DFT results

compound; symmetry; case; functional; result
tantalum(IV) selenide (TaSe₂); P-6m2; shear strain of +1.8% between the [1-100] and [0001] directions; rev-vdW-DF2; "average DOS within approximately ±0.4 eV of the Fermi level 0.679 states/eV per atom; strain-induced change in total energy 0.276 meV atom⁻¹; τ 0.229 GPa"
TiAl₃Cu₁₂; Fmm2; uniaxial [100] strain of +1%; PBEsol; "average DOS within approximately ±0.4 eV of the Fermi level 0.321 states/eV per atom; strain-induced change in total energy 0.794 meV atom⁻¹; uniaxial stress (tension positive) 2.261 GPa"